- IrMgMnZr [F-43m, cubic]: r²SCAN+SOC net magnetic moment 1.00 μB/atom
- FeNiP [P-62m, hexagonal], under +1.8% shear between [11-20] and [0001]: MS0 net magnetic moment 0.62 μB/atom
- O2PbV [R-3m, rhombohedral], +2% axial strain along [11-20] at fixed cross-section: LDA net magnetic moment 0.45 μB/atom
- Al3Co2Ir [P4/mmm, tetragonal]: r²SCAN net magnetic moment 0.10 μB/atom